Simulation summary

wurtzite GaN (P63mc), Be on Ga's site, charge -1, C3v symmetry
functional: PBEsol at r2SCAN's lattice
mean distance from Be to 4 N neighbours (for the defect's Be): 1.825 Å